Calculated properties

Mg₃Cr₂O₈ (Cmce, No. 64)
functional: r2SCAN+U
formation energy: -2.37 eV/atom

Ta₉O₂₁(AsO₄) (I4̄, No. 82)
functional: DFT (r2SCAN)
atomic volume: 13.5 Å3/atom

PtTe (R3̄m, No. 166)
functional: r2SCAN+rVV10
incompressibility: 53 GPa

Mo₁₃S₂₅ (Pmma, No. 51)
functional: r2SCAN+D4, with faces that a learned potential relaxed and DFT didn't
E_form of a 5 nm particle from MLFF-relaxed slabs not re-relaxed in DFT: -0.772 eV/atom

In₄S₃ (Pnnm, No. 58)
functional: r2SCAN+rVV10
crystal density: 5.20 g/cm³
cohesive energy E_c: 3.40 eV/atom

Cs₁₆Ag₇Bi₈GaBr₄₈ (R3̄, No. 148)
functional: HSEsol
theoretical band gap: 1.72 eV

Ca₃Sn₂As₂Se₂ (P3̄m1, No. 164)
functional: r2SCAN+rVV10
formation energy: -1.39 eV/atom

strontium gallate (SrGa₂O₄) (I4̄, No. 82)
functional: hybrid DFT (HSE06)
theoretical smallest valence-to-conduction band separation at the same k-point: 4.85 eV

Ni₃Pt₇B (Cmcm, No. 63), (001)-oriented surface, slab: large
functional: DFT (r2SCAN)
*H₂O adsorption energy ΔE from r2SCAN: -0.45 eV

B3 beryllium telluride
functional: QSGW
QSGW direct band gap: 5.44 eV
experiment: smallest direct gap = 4.2 eV

LiFeVO₄ (Imma, No. 74), element: O
functional: r2SCAN+U
surface oxygen vacancy formation energy: 2.40 eV

In2Te2Se (Cc), interstitial Li
functional: r2SCAN+rVV10
volume occupied by a single inserted Li atom: 14.2 Å³
ΔM_tot of the cell on adding one Li atom: 0.00 Bohr magnetons

HgCd3Se4 (P-43m)
functional: r2SCAN+rVV10
formation energy: -0.60 eV/atom

LiCuGaAlS₄ (P222₁, No. 17)
functional: r2SCAN+rVV10
crystal density: 3.26 g/cm³
decomposition energy ΔE_d (compound minus competing phases): 10 meV/atom
cohesive energy E_c: 4.19 eV/atom

Li₃In₃SiTe₄Se₄ (Pc, No. 7)
functional: the study of doping limits (r2SCAN+rVV10, against HSE06's band edges)
CBM energy minus n-type Fermi-level pinning energy: 1.00 eV
p-type doping limit relative to the valence band maximum: 0.82 eV
min(n-type doping limit below CBM, p-type doping limit above VBM): 0.82 eV

Cs₃Lu₂Sc₇Te₁₂ (C2/m, No. 12)
functional: r2SCAN+rVV10
incompressibility: 44 GPa